Computed values

We ran r2SCAN on orthorhombic yttrium nitride (Y$_{13}$N$_{15}$) (space group No. 65) and found that its formation energy is -1.8 eV/atom. We ran r2SCAN on CuV3O9 (space group C2/c) and found that its formation energy is -2.1 eV/atom. We ran r²SCAN+U on WNbCuO6 (space group R3, no. 146) and found that its formation energy is -2.2 eV/atom. When hexagonal C1 Ca2 Ge3 Th3 (space group No. 193) is calculated with r2SCAN, the formation energy is -0.8 eV/atom. We ran HSE06 on α-BiB$_3$O$_6$ and found that its formation energy is -2.2 eV/atom. When trigonal Cl2 N1 Ti2 (space group No. 164) is calculated with r2SCAN, the formation energy is -1.9 eV/atom. We ran r2SCAN on triclinic ordered Na$_{0.75}$Li$_{0.25}$CdAlP$_2$ (space group No. 1) and found that its formation energy is -0.6 eV/atom. When orthorhombic Pd$_{13}$Be$_{11}$Ga$_2$ intermetallic (space group No. 71) is calculated with r2SCAN, the formation energy is -0.6 eV/atom. When As7P (space group R3m) is calculated with r²SCAN+D4, the formation energy is 0.0 eV/atom. When triclinic Ca$_8$Al$_3$ intermetallic (space group No. 1) is calculated with r2SCAN, the formation energy is -0.2 eV/atom. We ran r2SCAN on hexagonal tantalum beryllium boride (Ta$_3$BeB$_5$) (space group No. 189) and found that its formation energy is -0.7 eV/atom. We ran r²SCAN+rVV10 on α-SrAl$_2$O$_4$ and found that its formation energy is -3.4 eV/atom. Experimentally, it has a formation enthalpy of -554.98 kcal/mol, or -3.438 eV/atom (298 K). We ran r²SCAN+rVV10 on rhombohedral F6 S1 Sn4 (space group No. 146) and found that its formation energy is -2.0 eV/atom. When cubic ordered GaSb$_{0.125}$As$_{0.875}$ (space group No. 216) is calculated with r2SCAN, the formation energy is -0.4 eV/atom. We ran r²SCAN+rVV10 on tetragonal As12 Ga14 In1 Sb3 (space group No. 82) and found that its formation energy is -0.4 eV/atom. We ran HSE06 on monoclinic Cu3 Li1 O6 Si2 (space group No. 12) and found that its formation energy is -1.9 eV/atom.